First-principles data

Cs2HfCl4Br2 in C2/m was studied in HSE06, where its average volume per atom equals 35 Å^3/atom.
Within HSE06, Sc6TeO12 in R-3 is found to have an average volume per atom of 11 Å^3/atom.